Relaxed structures from a DFT study of the gas-phase oxidative addition Mo(EtCp)2 + CH3CH2I → Mo(C2H5)(EtCp)2I

They can include metastable forms and fragments. Learned potentials proposed many of the starting structures.

A free molecule (14 C, 18 H and 1 Mo atoms, singlet), relaxed in ωB97X-D3(BJ):
33
pbc="F F F"
Mo -0.494 -0.645 0.397
C 2.734 -1.469 -1.502
H 3.468 -1.224 -2.285
H 2.984 -2.469 -1.116
H 1.737 -1.529 -1.967
C 2.747 -0.423 -0.389
H 2.575 0.579 -0.816
H 3.751 -0.391 0.071
C 1.722 -0.663 0.69
C 1.148 0.345 1.547
H 1.357 1.413 1.495
C 0.336 -0.311 2.528
H -0.235 0.174 3.32
C 0.404 -1.709 2.29
H -0.127 -2.478 2.851
C 1.249 -1.933 1.168
H 1.499 -2.909 0.752
C -1.524 3.045 0.533
H -1.256 4.113 0.508
H -0.943 2.558 1.332
H -2.589 2.979 0.806
C -1.252 2.378 -0.814
H -0.198 2.53 -1.1
H -1.857 2.872 -1.596
C -1.543 0.899 -0.835
C -0.936 -0.067 -1.717
H -0.161 0.147 -2.453
C -1.59 -1.327 -1.52
H -1.361 -2.258 -2.037
C -2.593 -1.15 -0.532
H -3.249 -1.929 -0.143
C -2.571 0.207 -0.106
H -3.232 0.645 0.64

A free molecule (16 C, 23 H, 1 I and 1 Mo atoms, singlet), relaxed in ωB97X-D3(BJ):
41
pbc="F F F"
Mo -0.241 0.659 -0.391
C -0.301 2.539 0.809
H -1.366 2.779 0.95
H 0.068 3.359 0.176
C 0.418 2.559 2.158
H 0.05 1.781 2.846
H 0.287 3.528 2.673
H 1.504 2.398 2.062
C -0.625 -2.446 3.23
H -1.492 -1.989 3.733
H 0.049 -2.844 4.005
H -0.996 -3.293 2.632
C 0.096 -1.422 2.346
H 0.975 -1.893 1.878
H 0.472 -0.589 2.96
C -0.808 -0.877 1.275
C -1.712 0.201 1.397
H -1.801 0.853 2.263
C -2.431 0.334 0.185
H -3.17 1.1 -0.03
C -2.02 -0.708 -0.712
H -2.431 -0.902 -1.7
C -1.027 -1.451 -0.023
H -0.521 -2.333 -0.406
C 0.281 -1.936 -3.383
H 0.083 -2.301 -4.402
H -0.665 -1.985 -2.823
H 0.993 -2.636 -2.916
C 0.826 -0.512 -3.419
H 1.727 -0.482 -4.057
H 0.09 0.163 -3.884
C 1.185 0.061 -2.074
C 1.45 1.442 -1.819
H 1.295 2.248 -2.531
C 1.912 1.604 -0.497
H 2.175 2.55 -0.032
C 1.934 0.332 0.131
H 2.274 0.121 1.142
C 1.518 -0.623 -0.858
H 1.514 -1.7 -0.717
I -1.573 2.312 -2.18

The reactants' complex (16 C, 23 H, 1 I and 1 Mo atoms, triplet), relaxed in ωB97X-D3(BJ):
41
pbc="F F F"
Mo 0.268 -0.863 -0.527
C -3.4 -1.222 -1.479
H -2.687 -0.582 -2.022
H -3.803 -0.628 -0.645
H -4.236 -1.464 -2.153
C -2.714 -2.494 -0.982
H -2.352 -3.085 -1.84
H -3.45 -3.131 -0.46
C -1.555 -2.251 -0.05
C -1.464 -1.243 0.95
H -2.228 -0.496 1.163
C -0.204 -1.375 1.623
H 0.126 -0.796 2.485
C 0.492 -2.478 1.023
H 1.455 -2.881 1.336
C -0.349 -3.008 -0.01
H -0.119 -3.855 -0.657
C 2.947 1.161 1.226
H 2.396 2.114 1.199
H 2.308 0.419 1.731
H 3.849 1.317 1.837
C 3.312 0.687 -0.181
H 3.897 -0.245 -0.12
H 3.971 1.432 -0.661
C 2.128 0.45 -1.082
C 0.949 1.244 -1.171
H 0.744 2.151 -0.603
C 0.088 0.677 -2.166
H -0.864 1.095 -2.49
C 0.743 -0.484 -2.696
H 0.382 -1.117 -3.507
C 1.997 -0.616 -2.017
H 2.738 -1.399 -2.182
C -0.171 3.472 2.156
H -0.809 4.276 2.552
H 0.355 3.862 1.272
H 0.584 3.222 2.921
C -0.98 2.234 1.815
H -1.531 1.846 2.681
H -0.36 1.43 1.398
I -2.453 2.624 0.329
